Simulation summary

| crystal | symmetry | case | functional | remark | result |
|---|---|---|---|---|---|
| alpha-tantalum(110) slab | - | 9.4 Å film | DFT-PBE | - | DOS near E_F (about ±0.2 eV) 1.321 states/eV per atom |
| Ti2CN(110) slab | P4/mmm | 10.6 Å film | DFT (LDA) | - | DOS near E_F (about ±0.2 eV) 0.322 states/eV per atom |
| Pb3Ge2Si(11-20) slab | P3m1 | 9.0 Å film | DFT-PBE | doubtful | DOS near E_F (about ±0.2 eV) 0.149 states/eV per atom |
| TiNbN2 | P-6m2 | - | DFT-PBEsol | - | DOS near E_F (about ±0.2 eV) 0.634 states/eV per atom; average band velocity magnitude at E_F 2.427 10⁵ m/s; largest local magnetic moment (spin contribution) 0.000 μ_B |